At the optB88-vdW//rev-vdW-DF2 level, the reaction Zr(N(CH3)2)3Cp(g) + 4 SiH3Cl(g) → ZrSi2(s) + CpH(g) + 3 CH3NCH2(g) + 2 SiCl2(g) + 7 H2(g) (remark: this method missed its lab check, putting depositions too far uphill) shows an E_elec(products) − E_elec(reactants) of 6.82 eV, a Gibbs free energy change at 200 °C for gaseous reactants and products each at 1 bar of 1.09 eV, a Gibbs free energy change at 300 °C for gaseous reactants and products each at 1 bar of 0.05 eV and a Gibbs free energy change at 400 °C for gaseous reactants and products each at 1 bar of -0.99 eV.
According to BEEF-vdW on rev-vdW-DF2 geometries, an ordered monolayer of the silanetriol C4H12O3Si (O-H* + R-Si(OH)3 → O-Si(OH)2R* + H2O, R = butyl) on hydroxylated monoclinic HfO2(-111), with 2.3 terminal OH and 2.3 bridging OH per nm² (4.58 molecules per nm², 2 per cell) (remark: not checked against measurements; the silanes aren't cross-linked) has a ΔE_rxn per molecule (vs uncoated surface + gas, negative if favourable) of -0.84 eV.
According to RPBE on r2SCAN geometries, Y diffusion by exchange with a vacancy in cubic nickel monoaluminide [Pm-3m] (substitutional on the Al site, paired with an Al vacancy, chemical potentials limited by the elemental phases or spontaneous vacancy formation, competing compounds neglected) (remark: the same calculation in r2SCAN missed its lab check; diffusion in real samples may be far faster) has an activation energy for diffusion including vacancy formation in the nickel-rich limit of 2.13 eV and an activation energy for diffusion including vacancy formation in the aluminum-rich limit of 3.17 eV.
At the r2SCAN+rVV10 level, 6L WS2 with AbA-BcB-CaC-AbA-BcB-AbA stacking (site order: bottom to top, uppercase = anion) (remark: not checked against measurements) shows an interlayer binding energy per unit area per interface of 22.39 meV/Å².
At the r2SCAN with half a core hole level, an O atom (neighbours In at 2.04 Å (which has 5 O), In at 2.12 Å (5 O), In at 2.27 Å (6 O), Zn at 2.35 Å (5 O); 2.58 Å from the defect) at an O vacancy (charge +2; the missing O was bonded to 3 In and 1 Zn; nearest metals Zn at 2.1 Å, In at 2.4 Å, In at 2.5 Å, In at 2.6 Å and In at 3.1 Å) in In-Zn-O in the amorphous phase (In:Zn at. ratio 5:1) (remark: such values missed their lab check; a learned potential made the glass) shows a shift in the O K-edge absorption threshold with respect to the same atom without the defect of -0.36 eV and a shift of the intensity-weighted mean energy of the O K-edge absorption vs. the same atom with the defect absent of -0.23 eV.
At the RPBE on rescaled r2SCAN geometries level, the bound C–vacancy pair, with the vacancy on the B site, in hexagonal titanium diboride [P6/mmm] (3-fold B-coordinated C, relative to the defect-free host, chemical potentials of diamond and pure B) (remark: not checked against measurements) shows a dissolution energy neglecting zero-point vibrations of 1.43 eV.
At the r²SCAN level, the recoil ejection of Ga from the surface of bare GaAs(110) (kick 25° from the outward normal at a random open azimuth to the Ga atom, which has 3 Ga-As bonds to the surface and lies 0.66 Å below the highest atom, 1.35 nm² cell at 0 K) (remark: not checked against measurements) shows an E_removal (neutral Ga to infinite separation, unrelaxed) of 5.77 eV.
According to rev-vdW-DF2, adsorbed SiH3Cl on the Si-terminated (10-12) surface of NbSi2 at a preadsorbed Si coverage of 13.7 atoms nm⁻² (A = 1.53 nm²) (remark: this method missed its lab check on clean surfaces; the layer has a lower arrangement that the search missed) has an adsorption energy E_ads (negative = bound) of -0.39 eV.
At the HSE06 on r2SCAN+rVV10 geometries level, polar o-ZrO2 with 6.25% of the cations replaced by Sn (epitaxial constraint: polar phase (001), biaxial strain -2%, orientation of lowest energy for this phase, 1 SQS, Zr30Sn2O64) (remark: not checked against measurements) shows a highest occupied electronic level measured from that of the polar Pca2_1 film, with energies lined up at the anions of -0.03 eV and a conduction-band offset relative to the polar Pca21 film (anion-aligned) of -0.12 eV.
According to B3LYP-D4/C-PCM, the first TS of aqueous Si–C bond scission in the low-k OSG cluster model Si(OH)3–CH3 by the HF2⁻ anion (2 further explicit waters, etchant at 1 mol/L, associative path; at this point: Si-F forms) has a Si–C_LG distance (LG: leaving group) of 1.857 Å, an imaginary frequency (absolute value) of 150 cm^-1, a forming Si–F bond distance of 2.232 Å and an attack angle relative to the bond to the leaving group of 84 deg.
At the r²SCAN level, GaP (F-43m) at a substitutional Te doping level of 3.9×10²⁰ cm⁻³ (P-site dopant fraction x = 1.56%) (periodic dopants in the neutral charge state, lattice vectors of the r2SCAN-relaxed undoped host, spin-orbit effects omitted) (remark: not checked against measurements; the sampled k-points may miss some valleys) shows a Fermi level position above the CBM (pristine host, same electron density, compensating jellium) of 0.141 eV.
According to r2SCAN+rVV10 on rev-vdW-DF2 geometries, an ordered monolayer of the carboxylic acid C12H24O2 (R-COOH → RCOO* + H*, R = undecyl, H* on a surface anion) on unpassivated (10-10) face of wurtzite ZnO (2.98 molecules per square nanometre, with 1 in the computational cell) (remark: this kind of calculation missed its lab check; such changes were mostly too negative) has a work function shift ΔΦ on coating (vacuum-level step, excluding band bending) of -0.65 eV.
According to B3LYP-D4/C-PCM, the fourth first-order saddle point for rupture of the Si-N bond of the Si(NH2)2(OH)-N(SiH3)2 cluster (a model of silicon nitride) by H2PO4⁻ in aqueous solution (3 further explicit waters, etchant at 1 mol/L, associative path; at this point: Si-N breaks) has a Si–N_LG distance (LG: leaving group) of 2.434 Å and an imaginary frequency (absolute value) of 135 cm^-1.
At the r2SCAN with half a core hole level, an O atom (neighbours Ga at 1.86 Å (which has 4 O), Ga at 1.87 Å (4 O), Ga at 1.91 Å (4 O)) in Ga-Zn-O in the amorphous phase (Ga:Zn at. ratio 2:1) (defect-free, melt-quenched sample 7, broadened by 1 eV, energy scale aligned to the experimental peak of ZnO) (remark: such values missed their lab check; a learned potential made the glass) shows an oxygen K-edge XAS onset (0.25 Mb cross-section threshold) of 533.05 eV, an O K-edge XAS centroid (528–548 eV) of 539.54 eV, an O K-edge XAS peak position (1st of 2 peaks) of 537.2 eV and an O K-edge XAS peak position (peak 2 of 2) of 543.1 eV.
According to r²SCAN, C on S's site next to N on S's site in 2H-MoS2 [P63/mmc] (2H polytype, at the measured lattice, charge -1, C3v symmetry, local vibrational mode: the 2nd highest of 4, shared by the defect's C and N) has a wave number within the harmonic approximation of 721 cm^-1, a harmonic LVM frequency (defect nitrogen as ¹⁵N instead of ¹⁴N) of 712 cm^-1 and an ω_harm (¹²C → ¹³C at the defect's C) of 706 cm^-1.
At the PBEsol ΔSCF on r2SCAN geometries level, the S_{N}–O_{N} center in cubic boron nitride [F-43m] (charge 0, atom: S with 4 B at 1.80 to 1.92 Å, part of the defect) (remark: such values missed their lab check, which had only other elements) shows a S 2p BE shift referenced to the sulfur-on-nitrogen defect with charge +1 of -0.81 eV.
At the r2SCAN on r2SCAN+rVV10 geometries level, a C atom (bonded to H, 2 C and Ru; one of 5 alike) of intact adsorbed RuCp2 on bare Ru(0001) (coverage 0.99 per nm²) (remark: partly dissociated, with a bond stretched by over 18%) shows a Bader charge on C in the ground state of -0.13 e and a range of initial-state C 1s core-level shifts among like atoms (max − min) of 0.09 eV.
At the HSE06-D3(BJ)//r2SCAN+rVV10 level, the reaction O-AsCl2* + H2O → O-AsCl(OH)* + HCl (co-reactant's ligand exchange; following O-H* + AsCl3 → O-AsCl2* + HCl; the grafted As is bonded to one O of the surface) on SiO2(101) (α-cristobalite, 4.9 single silanols/nm²) (simulation cell of area 1.63 nm²) shows a calculated thin-slab band gap including surface states before the reaction of 6.10 eV, a highest occupied orbital energy E_HOMO of the unreacted slab (vacuum level at zero) of -8.32 eV, a vacuum-referenced LUMO level of the slab prior to the reaction of -2.22 eV, a calculated thin-slab band gap with surface states for the activated complex of 5.16 eV, a calculated HOMO–LUMO gap of the thin slab after reaction (including surface states, any gaseous by-product removed) of 6.66 eV and a vacuum-aligned highest occupied eigenvalue of the slab in the final state without any gas-phase product of -8.52 eV.
At the rev-vdW-DF2 level, Al(CH3)2 adsorbed on Al/Ir-terminated IrAl(110) precovered with 2.9 CH2CHCH2 per nm² (1.02 nm² cell) (remark: this method missed its lab check on clean surfaces) shows a formation energy referenced to solid Al and gas-phase CH4 and H2 of -0.46 eV and a change in adsorbate binding energy from the clean surface (positive = weakened, negative = strengthened) of 0.02 eV.
According to HSE06//r2SCAN+rVV10, the reaction H(surface) + 1/2 Cl2(g) → Cl(surface) + 1/2 H2(g) on H-passivated 4H-SiC(000-1), one H per surface C, after H→Cl exchange of 1.0 atoms per nm² (cell area 0.98 nm²) (remark: r2SCAN+rVV10 missed its lab check on metals; on the hexagonally stacked one of this polytype's two terraces) has a mean differential reaction energy over the range from zero to this coverage of -0.04 eV.
At the r2SCAN+rVV10 level, the reaction SiH3(g) + H* → SiH4(g) (abstraction by a radical) at a surface Si atom that is rebonded to a step on H-covered Si(001)-2×1 with rebonded SB steps (surface supercell of 4.73 nm²) (remark: the surface has already gained unpaired spins) shows a zero-point vibrational contribution to the activation energy out of the adsorbed precursor state of -0.13 eV and a ZPE(adsorbed state before reaction) − ZPE(separated reactants) of 0.10 eV.
According to HSE, V_O defect in the interface region of a-HfO2 on a-Al2O3 (z = 3.0 Å into a-HfO2 (z = 0 at interface 1), bonding neighbors: 3 Hf) (remark: one site in one model; a metastable level; not converged with the cell's size; a lower structure may be missing; this method missed its lab check; includes rebonding) has a vertical charge transition level above the VBM of amorphous HfO2 (charge +1 → +2) of 2.30 eV, an E(q = +2, geometry of q = +1) − E(q = +2, relaxed geometry) of 1.87 eV and an offset ΔQ of the potential energy minima in the configuration coordinate diagram, +2/+1 of 12.7 amu^½ Å.
At the HSE06//r2SCAN+rVV10 level, the removal of one surface atom as SiO(g) on initially bare Si0.5Ge0.5(100), with buckled dimers (p(2×2)), after adsorbing 9.8 O per nm² (1.23 nm² cell) (remark: not checked against measurements; a rebuilt layer, which a real surface needn't reach; an upper bound; one random arrangement of the alloy) shows an E_removal (easiest site found, any ligands from the surface) of 4.46 eV.
At the r2SCAN on r2SCAN+rVV10 geometries level, HfS2 (P-3m1) with V on 2.08% of the Hf sites (3.1×10²⁰ cm⁻³) (bulk layered crystal, periodic array of neutral dopants, at the undoped r2SCAN+rVV10 lattice, no spin-orbit coupling) (remark: not checked against measurements) shows a mean energy of the majority-spin V d level in the valence band relative to the VBM of -0.13 eV, a bottom of the majority-spin V d level in the valence band (above the valence band edge) of -0.19 eV, a top of the majority-spin V d level in the valence band above the valence band edge of -0.08 eV, a filling of the majority-spin V d level in the valence band of 100 % and a share on V of the majority-spin V d level in the valence band of 52 %.